Within DFT-r2SCAN, tetragonal La3HfPd12 (space group No. 123) is found to have a La 5d partial density of states at the Fermi level per eV per La atom of 0.30, a La 4f partial density of states at the Fermi level per eV per La atom of 0.029, a Hf 5d partial density of states at the Fermi level per eV per Hf atom of 0.31 and a Pd 4d partial density of states at the Fermi level per eV per Pd atom of 0.043. monoclinic CuGaMo2O8 (space group No. 15) was studied in DFT-r2SCAN, where its average net Bader charge per Cu atom equals 1.09 e, its average net Bader charge per Ga atom equals 2.06 e, its average net Bader charge per Mo atom equals 2.79 e and its average net Bader charge per O atom equals -1.09 e. rhombohedral Ba2BiGaO6 (space group No. 166) was studied in DFT-r2SCAN, where its mean Bader atomic volume of barium equals 23.0 Å3, its mean Bader atomic volume of bismuth equals 12.0 Å3, its mean Bader atomic volume of gallium equals 7.0 Å3 and its mean Bader atomic volume of oxygen equals 13.7 Å3. trigonal YbZn2Sb2 (space group No. 164) was studied in r2SCAN+rVV10, where its average net Bader charge per Yb atom equals 1.40 e, its average net Bader charge per Zn atom equals 0.36 e and its average net Bader charge per Sb atom equals -1.06 e.